BaCo(SeO₃)₂ (space group Pnma) by r²SCAN+U => vibrational contribution to the free energy at 50 K 61 meV/atom, vibrational contribution to the free energy at 100 K 58 meV/atom, vibrational contribution to the free energy at 200 K 45 meV/atom, vibrational contribution to the free energy at 298 K 24 meV/atom, vibrational contribution to the free energy at 600 K -77 meV/atom, vibrational contribution to the free energy at 1000 K -268 meV/atom
silver metavanadate (AgVO₃) (space group R3̄), temp. 300 K by r2SCAN => lattice thermal conductivity along the a axis 2.7 W/m-K, κph ∥ b 2.7 W/m-K, κph ∥ c 1.6 W/m-K
AuF (space group P21/m), at 300 K by r²SCAN+rVV10 => intragranular κ_lat along the a axis (grain size 100 nm) 1.8 W/m-K, lattice contribution to the thermal conductivity along b within one grain of size 100 nm 19 W/m-K, κL along c in a single 100 nm grain 2.6 W/m-K
ZnNi₄O₅ (space group C2/m) by r²SCAN+U => pressure coefficient of the highest-frequency mode 3.3 cm-1/GPa, mode Grüneisen parameter γ of the highest optical phonon 1.33, lowest Grüneisen parameter among modes from 50 cm-1 upward 0.8, bulk modulus 209 GPa
wurtzite CdS (space group P63mc) by r²SCAN+rVV10 => u_rms,∥c(Cd, 298 K) 0.140 angstrom, root-mean-square displacement of cadmium perpendicular to the c axis at 298 K 0.135 angstrom, u_rms,∥c(S, 298 K) 0.124 angstrom, root-mean-square displacement of sulfur perpendicular to the c axis at 298 K 0.122 angstrom
YZn₃N₃ (space group P6₃/mmc), conduction electrons by r²SCAN + SOC => Seebeck coefficient at 900 K and a carrier concentration of 1e+18 cm⁻³ -409 μV/K, Seebeck coefficient at 900 K and a carrier concentration of 1e+19 cm⁻³ -226 μV/K, Seebeck coefficient at 900 K and a carrier concentration of 1e+20 cm⁻³ -82 μV/K
wurtzite GaSb (space group P63mc), holes by r²SCAN + SOC (remark: The undoped crystal's own electrons and holes change the coefficient by 10 μV/K or more up to 10¹⁹ per cm³ at 600 K and up to 10¹⁹ at 900 K, and the second set's often at heavier doping and lower temperature too. Those values, of which some even have their sign reversed, hang on the gap, and on giving electrons and holes the same relaxation time. r2SCAN usually makes a gap too narrow. HSE06 gives these bands a gap of 0.50 eV) => Seebeck coefficient at 600 K and a carrier concentration of 1e+18 cm⁻³ -8 μV/K, Seebeck coefficient at 600 K and a carrier concentration of 1e+19 cm⁻³ 232 μV/K, Seebeck coefficient at 600 K and a carrier concentration of 1e+20 cm⁻³ 120 μV/K
zinc tetraphosphide (ZnP₄) (space group P4₁2₁2) by HSE06 + SOC => σa/τ (undoped, 900 K) 0.0015 ×10¹⁸ per Ω m s, intrinsic σ/τ along c at 900 K 0.0012 ×10¹⁸ per Ω m s